{"formula": "wurtzite gallium nitride", "sg": "P6₃mc", "case": "cadmium-for-gallium substitution adjacent to a sulfur-for-nitrogen substitution", "xc": "DFT-HSE06", "Eb (Fermi energy at the valence band edge, positive = bound) [eV]": 0.15, "Eb (Fermi energy at mid-gap, positive = bound) [eV]": 0.57, "Eb (Fermi energy at the conduction band edge, positive = bound) [eV]": 0.57, "Eb (neutral defects, positive = bound) [eV]": 3.30}